Calculated properties

LC-ωPBE-D3(BJ)/SMD//B3LYP-D4 predicts that the aqueous cleavage of the B-N bond of B(OH)2-NHSiH3 (a cluster model of SiBN) by HF2⁻ (3 further explicit waters, etchant at 1 mol/L, associative path) (remark: this method missed its lab check) has a Gibbs free energy barrier at 25 °C (largest rise from the reactants or any preceding minimum) of 73.9 kJ mol⁻¹ and a log10 of the pseudo-first-order Eyring rate constant per bond in s⁻¹ at 25 °C and 1 mol/L etchant of -0.2.
LC-ωPBE-D3(BJ)/SMD//B3LYP-D4 predicts that the Si-Si bond-breaking attack of OH⁻(aq) on the SiH2(OH)-Si(OH)3 cluster model of silicon (3 further explicit waters, etchant at 1 mol/L, associative path) (remark: this method missed its lab check) has a Gibbs free energy barrier at 25 °C (largest rise from the reactants or any preceding minimum) of 65.2 kJ mol⁻¹ and a log10 of the pseudo-first-order Eyring rate constant per bond in s⁻¹ at 25 °C and 1 mol/L etchant of 1.4.
LC-ωPBE-D3(BJ)/SMD//B3LYP-D4 gives H3PO4-induced Si–Si bond scission in the silicon model cluster Si(SiH3)2(OH)–SiH3 in the aqueous phase (3 further explicit waters, etchant at 1 mol/L, direct path with no adduct) (remark: this method missed its lab check) a Gibbs free energy barrier at 25 °C (largest rise from the reactants or any preceding minimum) of 135.1 kJ mol⁻¹ and a log10 of the pseudo-first-order Eyring rate constant per bond in s⁻¹ at 25 °C and 1 mol/L etchant of -10.9.
PBE0-D3(BJ)/SMD//B3LYP-D4 gives splitting of Si(CH3)2(OH)–OH (a cluster mimicking low-k organosilica) at the Si–O bond by HF2⁻ under aqueous conditions (3 further explicit waters, etchant at 1 mol/L, associative path) (remark: this method missed its lab check) a Gibbs free energy barrier at 25 °C (largest rise from the reactants or any preceding minimum) of 70.3 kJ mol⁻¹ and a log10 of the pseudo-first-order Eyring rate constant per bond in s⁻¹ at 25 °C and 1 mol/L etchant of 0.5.
PBE0-D3(BJ)/SMD//B3LYP-D4 gives the aqueous cleavage of the Ti-N bond of Ti(OH)3-NHTi(OH)3 (a cluster model of the oxidised surface of a nitride of Ti) by oxalic acid (3 further explicit waters, etchant at 1 mol/L, a path on which the metal first binds the new group) (remark: this method missed its lab check; rough, as its top isn't a saddle; the metal has fewer neighbors than in many solids, so may react far more easily than its film; the metal may hold too few waters; ωB97M-V's barriers on metals are below measured ones; forms with a further bridge, which can be much lower, were left out) a Gibbs free energy barrier at 25 °C (largest rise from the reactants or any preceding minimum) of 62.1 kJ mol⁻¹ and a log10 of the pseudo-first-order Eyring rate constant per bond in s⁻¹ at 25 °C and 1 mol/L etchant of 1.9.
PBE0-D3(BJ)/SMD//B3LYP-D4 gives the aqueous oxidation of the Si-Si bond of SiH2(OH)-SiH2PH2 (a cluster model of phosphorus-doped silicon) by H2O2 (3 further explicit waters, etchant at 1 mol/L, an alternative to the lowest path found, multistep oxidation) (remark: this method missed its lab check) a Gibbs free energy barrier at 25 °C (largest rise from the reactants or any preceding minimum) of 88.5 kJ mol⁻¹.
LC-ωPBE-D3(BJ)/SMD//B3LYP-D4 predicts that the splitting of the Si–Si bond of the Si model cluster SiH3-SiH3 on reaction with the HF2⁻ anion under aqueous conditions (3 further explicit waters, etchant at 1 mol/L, an alternative to the lowest path found, associative path) (remark: this method missed its lab check) has a Gibbs free energy barrier at 25 °C (largest rise from the reactants or any preceding minimum) of 113.8 kJ mol⁻¹.
PBE0-D3(BJ)/SMD//B3LYP-D4 predicts that Si-O bond breaking by HF(aq) plus H3O⁺(aq) in SiO2 modeled as a Si(OH)3-OSi(OH)F2 cluster (3 further explicit waters, etchant at 1 mol/L, its parts already together, an alternative to the lowest path found, associative path) (remark: this method missed its lab check) has a Gibbs free energy barrier at 25 °C (largest rise from the reactants or any preceding minimum) of 61.8 kJ mol⁻¹.
ωB97M-V/SMD//B3LYP-D4 gives the breaking of the Si-Ge bond in a cluster model of SiGe, SiH2(GeH3)-GeH3, on reaction with NH3 in the aqueous phase (3 further explicit waters, etchant at 1 mol/L, direct path with no adduct) (remark: this method missed its lab check; ωB97M-V's barriers for Ge and SiGe are far above those from measured etch rates) a Gibbs free energy barrier at 25 °C (largest rise from the reactants or any preceding minimum) of 124.9 kJ mol⁻¹, a log10 of the pseudo-first-order Eyring rate constant per bond in s⁻¹ at 25 °C and 1 mol/L etchant of -9.1 and a log10 k_Eyring (second order, per bond, k in L mol⁻¹ s⁻¹, dilute limit, 25 °C) of -9.1.
ωB97M-V/C-PCM//B3LYP-D4 predicts that the aqueous cleavage of the Si-O bond of Si(OSiH3)2(OH)-OSiH3 (a cluster model of SiO2) by NH3 (3 further explicit waters, etchant at 1 mol/L, associative path) (remark: this method missed its lab check) has a Gibbs free energy barrier at 25 °C (largest rise from the reactants or any preceding minimum) of 114.2 kJ mol⁻¹ and a log10 of the pseudo-first-order Eyring rate constant per bond in s⁻¹ at 25 °C and 1 mol/L etchant of -7.2.
PBE0-D3(BJ)/SMD//B3LYP-D4 predicts that the breaking of the Ti-O bond in a cluster model of TiO2, Ti(OH)3-OTi(OH)3, on reaction with H3PO4 in the aqueous phase (3 further explicit waters, etchant at 1 mol/L, an alternative to the lowest path found, a path on which the metal first binds the new group) (remark: this method missed its lab check; the metal has fewer neighbors than in many solids, so may react far more easily than its film; the metal may hold too few waters; ωB97M-V's barriers on metals are below measured ones; forms with a further bridge, which can be much lower, were left out) has a Gibbs free energy barrier at 25 °C (largest rise from the reactants or any preceding minimum) of 37.6 kJ mol⁻¹.
r²SCAN-D4/SMD//B3LYP-D4 gives the aqueous cleavage of the Si-O bond of Si(OH)2-O in the ring Si(OH)2O(Si(OH)2O)2 (a cluster model of strained SiO2) by water (3 further explicit waters, in pure water, an alternative to the lowest path found, associative path) (remark: this method missed its lab check) a Gibbs free energy barrier at 25 °C (largest rise from the reactants or any preceding minimum) of 98.9 kJ mol⁻¹.
LC-ωPBE-D3(BJ)/SMD//B3LYP-D4 predicts that the aqueous cleavage of the Si-H bond of Si(SiH3)3-H (a cluster model of silicon) by acid hydrolysis with H3O⁺ (3 further explicit waters, etchant at 1 mol/L, direct path with no adduct) (remark: this method missed its lab check; probably too high, as the hydronium must stay beside the bond) has a Gibbs free energy barrier at 25 °C (largest rise from the reactants or any preceding minimum) of 136.7 kJ mol⁻¹ and a log10 of the pseudo-first-order Eyring rate constant per bond in s⁻¹ at 25 °C and 1 mol/L etchant of -11.2.
PBE0-D3(BJ)/SMD//B3LYP-D4 gives the aqueous cleavage of the Ge-Ge bond of GeF3-GeH3 (a cluster model of germanium) by water (3 further explicit waters, in pure water, a second alternative to the lowest path found, associative path) (remark: this method missed its lab check; rough, as a constrained structure stands in for a saddle; ωB97M-V's barriers for Ge and SiGe are far above those from measured etch rates) a Gibbs free energy barrier at 25 °C (largest rise from the reactants or any preceding minimum) of 191.5 kJ mol⁻¹.
r²SCAN-D4/SMD//B3LYP-D4 predicts that the aqueous cleavage of the Ge-S bond of Ge(OH)3-SGeH3 (a cluster model of sulfur-passivated germanium) by HF with H3O⁺ (3 further explicit waters, etchant at 1 mol/L, its parts already together, associative path) (remark: this method missed its lab check) has a Gibbs free energy barrier at 25 °C (largest rise from the reactants or any preceding minimum) of 56.6 kJ mol⁻¹ and a log10(k_Eyring/s⁻¹) per bond at 25 °C with 1 mol/L pre-associated etchant of 2.9.
r²SCAN-D4/SMD//B3LYP-D4 gives aqueous-phase Ge–Si bond scission in the SiGe cluster model Ge(SiH3)(OH)2-SiH3 by HF in the presence of acetic acid (3 further explicit waters, etchant at 1 mol/L, its parts already together, associative path) (remark: this method missed its lab check; ωB97M-V's barriers for Ge and SiGe are far above those from measured etch rates) a Gibbs free energy barrier at 25 °C (largest rise from the reactants or any preceding minimum) of 131.9 kJ mol⁻¹ and a log10(k_Eyring/s⁻¹) per bond at 25 °C with 1 mol/L pre-associated etchant of -10.3.
PBE0-D3(BJ)/SMD//B3LYP-D4 predicts that neutral hydrolysis of the Si–O bond in the Sn silicate model cluster Si(OH)3-OSn(OH)3 in water (3 further explicit waters, in pure water, an alternative to the lowest path found, associative path) (remark: this method missed its lab check; the metal has fewer neighbors than in many solids, so may react far more easily than its film; the metal may hold too few waters; forms with a further bridge, which can be much lower, were left out) has a Gibbs free energy barrier at 25 °C (largest rise from the reactants or any preceding minimum) of 66.6 kJ mol⁻¹.
ωB97M-V/SMD//B3LYP-D4 predicts that the breaking of the In-As bond in a cluster model of InAs, In(OH)2(H2O)-AsH2, on reaction with H2SO4 in the aqueous phase (3 further explicit waters, etchant at 1 mol/L, its parts already together, a path on which the metal first binds the new group) (remark: this method missed its lab check; the metal has fewer neighbors than in many solids, so may react far more easily than its film; the metal may hold too few waters; ωB97M-V's barriers on metals are below measured ones) has a Gibbs free energy barrier at 25 °C (largest rise from the reactants or any preceding minimum) of 94.6 kJ mol⁻¹ and a log10(k_Eyring/s⁻¹) per bond at 25 °C with 1 mol/L pre-associated etchant of -3.8.
ωB97M-V/SMD//B3LYP-D4 predicts that the aqueous cleavage of the B-O bond of B(OH)2-OSi(OH)3 (a cluster model of borosilicate glass) by H2SO4 (3 further explicit waters, etchant at 1 mol/L, its parts already together, associative path) (remark: this method missed its lab check) has a Gibbs free energy barrier at 25 °C (largest rise from the reactants or any preceding minimum) of 59.8 kJ mol⁻¹ and a log10(k_Eyring/s⁻¹) per bond at 25 °C with 1 mol/L pre-associated etchant of 2.3.
ωB97M-V/C-PCM//B3LYP-D4 predicts that the breaking of the Si-O bond of Si(OH)3-OH with HF as the aqueous etchant (1 further explicit water, etchant at 1 mol/L, associative path) (remark: this method missed its lab check) has a Gibbs free energy barrier at 25 °C (largest rise from the reactants or any preceding minimum) of 86.9 kJ mol⁻¹ and a log10 of the pseudo-first-order Eyring rate constant per bond in s⁻¹ at 25 °C and 1 mol/L etchant of -2.4.
DLPNO-CCSD(T)/CBS//B3LYP-D4 plus ωB97M-V/SMD solvation gives the aqueous cleavage of the Si-B bond of Si(OH)3-BH3⁻ (a cluster model of boron-doped silicon) by water (3 further explicit waters, in pure water, direct path with no adduct) (remark: this method missed its lab check) a Gibbs free energy barrier at 25 °C (largest rise from the reactants or any preceding minimum) of 149.5 kJ mol⁻¹ and a log₁₀(k_TST/s⁻¹) per bond (pure H₂O, 25 °C) of -13.4.
ωB97M-V/SMD//B3LYP-D4 gives the aqueous oxidation of the Si-Si bond of Si(OSiH3)3-SiH3 (a cluster model of silicon under its native oxide) by peracetic acid (3 further explicit waters, etchant at 1 mol/L, multistep oxidation) (remark: this method missed its lab check) a Gibbs free energy barrier at 25 °C (largest rise from the reactants or any preceding minimum) of 85.5 kJ mol⁻¹, a log10 of the pseudo-first-order Eyring rate constant per bond in s⁻¹ at 25 °C and 1 mol/L etchant of -2.2 and a log10 k_Eyring (second order, per bond, k in L mol⁻¹ s⁻¹, dilute limit, 25 °C) of -2.2.
ωB97M-V/SMD//B3LYP-D4 predicts that the breaking of the Si-O bond in a cluster model of SiO2, Si(OH)3-OSiH3, on reaction with H2SO4 in the aqueous phase (3 further explicit waters, etchant at 1 mol/L, its parts already together, associative path) (remark: this method missed its lab check) has a Gibbs free energy barrier at 25 °C (largest rise from the reactants or any preceding minimum) of 65.8 kJ mol⁻¹ and a log10(k_Eyring/s⁻¹) per bond at 25 °C with 1 mol/L pre-associated etchant of 1.3.
LC-ωPBE-D3(BJ)/SMD//B3LYP-D4 predicts that the aqueous cleavage of the Si-O bond of Si(OH)2(O⁻)-OSiH3 (a cluster model of SiO2 in an alkali) by water (3 further explicit waters, in pure water, associative path) (remark: this method missed its lab check) has a Gibbs free energy barrier at 25 °C (largest rise from the reactants or any preceding minimum) of 57.2 kJ mol⁻¹ and a log₁₀(k_TST/s⁻¹) per bond (pure H₂O, 25 °C) of 2.8.
r²SCAN-D4/SMD//B3LYP-D4 gives OH⁻-mediated Ti–O bond scission in the TiO2 model cluster Ti(OH)2F-OTi(OH)3 in water (3 further explicit waters, etchant at 1 mol/L, hydrolysis) (remark: this method missed its lab check; the metal has fewer neighbors than in many solids, so may react far more easily than its film; the metal may hold too few waters; ωB97M-V's barriers on metals are below measured ones; forms with a further bridge, which can be much lower, were left out) a Gibbs free energy barrier at 25 °C (largest rise from the reactants or any preceding minimum) of 43.1 kJ mol⁻¹ and a log10 of the pseudo-first-order Eyring rate constant per bond in s⁻¹ at 25 °C and 1 mol/L etchant of 5.2.
PBE0-D3(BJ)/SMD//B3LYP-D4 gives the aqueous cleavage of the Si-O bond of SiF-O at a corner of the cage Si4O6, whose other corners bear H (a cluster model of SiO2) by HF2⁻ (3 further explicit waters, etchant at 1 mol/L, a second alternative to the lowest path found, associative path) (remark: this method missed its lab check) a Gibbs free energy barrier at 25 °C (largest rise from the reactants or any preceding minimum) of 37.7 kJ mol⁻¹.
LC-ωPBE-D3(BJ)/SMD//B3LYP-D4 gives the reaction in which HF2⁻ cleaves the Zr–N bond of ZrF3-NHZr(OH)3, a model fragment of an oxidised zirconium nitride surface, in an aqueous medium (3 further explicit waters, etchant at 1 mol/L, an alternative to the lowest path found, a path on which the metal first binds the new group) (remark: this method missed its lab check; the metal has fewer neighbors than in many solids, so may react far more easily than its film; the metal may hold too few waters; ωB97M-V's barriers on metals are below measured ones; forms with a further bridge, which can be much lower, were left out) a Gibbs free energy barrier at 25 °C (largest rise from the reactants or any preceding minimum) of 94.8 kJ mol⁻¹.
PBE0-D3(BJ)/SMD//B3LYP-D4 predicts that the aqueous cleavage of the Si-C bond of Si(OH)3-CH2OH (a cluster model of a low-k film, as made or after a plasma) by water (3 further explicit waters, in pure water, an alternative to the lowest path found, associative path) (remark: this method missed its lab check) has a Gibbs free energy barrier at 25 °C (largest rise from the reactants or any preceding minimum) of 170.3 kJ mol⁻¹.
r²SCAN-D4/SMD//B3LYP-D4 predicts that OH⁻-mediated Si–Ge bond scission in the SiGe model cluster SiF3-GeH3 in water (3 further explicit waters, etchant at 1 mol/L, associative path) (remark: this method missed its lab check; ωB97M-V's barriers for Ge and SiGe are far above those from measured etch rates) has a Gibbs free energy barrier at 25 °C (largest rise from the reactants or any preceding minimum) of 46.8 kJ mol⁻¹ and a log10 of the pseudo-first-order Eyring rate constant per bond in s⁻¹ at 25 °C and 1 mol/L etchant of 4.6.
PBE0-D3(BJ)/SMD//B3LYP-D4 gives the reaction of H3O⁺(aq) with the low-k SiOCH model cluster SiF3-CH3 that hydrolyzes the Si–C bond (1 further explicit water, etchant at 1 mol/L, associative path) (remark: this method missed its lab check; with so few waters the separated reactants lie too high, so the etchant seems too reactive) a Gibbs free energy barrier at 25 °C (largest rise from the reactants or any preceding minimum) of 201.3 kJ mol⁻¹ and a log10 of the pseudo-first-order Eyring rate constant per bond in s⁻¹ at 25 °C and 1 mol/L etchant of -22.5.
r²SCAN-D4/SMD//B3LYP-D4 gives the aqueous Si(OSiH3)F2-OSiH3 + F⁻ reaction (Si–O cleavage, SiO2 cluster model) (3 further explicit waters, etchant at 1 mol/L, associative path) (remark: this method missed its lab check) a Gibbs free energy barrier at 25 °C (largest rise from the reactants or any preceding minimum) of 41.0 kJ mol⁻¹ and a log10 of the pseudo-first-order Eyring rate constant per bond in s⁻¹ at 25 °C and 1 mol/L etchant of 5.6.
LC-ωPBE-D3(BJ)/SMD//B3LYP-D4 predicts that silicon nitride Si-N scission by OH⁻ with N(CH3)4⁺ (aqueous, cluster model Si(NHSiH3)2(OH)-NHSiH3) (3 further explicit waters, etchant at 1 mol/L, its parts already together, associative path) (remark: this method missed its lab check; ωB97M-V's Si-N barriers are far below those from measured etch rates) has a Gibbs free energy barrier at 25 °C (largest rise from the reactants or any preceding minimum) of 60.6 kJ mol⁻¹ and a log10(k_Eyring/s⁻¹) per bond at 25 °C with 1 mol/L pre-associated etchant of 2.2.